DFT results

At the DFT-LDA level, BaSrSc2Te6 in Cm (remark: doubtful: it includes the strain energy of another functional's geometry) shows an energy relative to the composition-weighted average of BaScTe3 and SrScTe3 in their C2/m forms of 4.072 meV atom⁻¹.